Computed values

With r²SCAN+rVV10, we obtain for the band of the twist of CH2 bonded to two C (the higher in wavenumber of 2 such; one mode per cell) at the reacting site after the step O-H* + SiMe3(NC4H8) → O-SiMe2(NC4H8)* + CH4 on α-cristobalite SiO$_2$(101) surface with 4.9 single silanol groups per nm² (cell covering 1.6 square nanometres) (remark: the product may have lower forms) a share of the assigned vibration in the band of 54 %.
Calculations on the band of the rock of CH3 bonded to C (mixed with the rock of CH3 bonded to N; rock of CH2 bonded to C and N; the highest in wavenumber of 3 such; 2 modes per cell) at the reacting site after the step Hf(NEtMe)4 → Hf(NEtMe)3* + NEtMe* on clean β-Si$_3$N$_4$(0001) surface (cell covering 1.5 square nanometres) with r²SCAN+rVV10 (remark: the product may have lower forms) yield a share of the assigned vibration in the band of 25 %.
Calculations on the band of the torsion of CH3 bonded to C (mixed with the motion of the slab's own bonds; one mode per cell) at the reacting site after the step ZnEt2 → ZnEt* + Et* on Ru(0001) covered by a quarter monolayer of hcp-hollow O in a (2×2) structure (cell covering 1.0 square nanometres) with r²SCAN+rVV10 (remark: the product may have lower forms) yield a share of the assigned vibration in the band of 46 %.
Calculations on the band of the antisymmetric deformation of CH3 bonded to C (mixed with the antisymmetric deformation of CH3 bonded to O; 4 modes per cell) at the reacting site after the step Si-H* + Hf(MeCp)2Me(OMe) → Si-Hf(MeCp)2(OMe)* + CH4 on H-terminated Si(100)-(2×1) (one H per dimer atom) (cell covering 1.2 square nanometres) with r²SCAN+rVV10 (remark: the product may have lower forms) yield a share of the assigned vibration in the band of 61 %.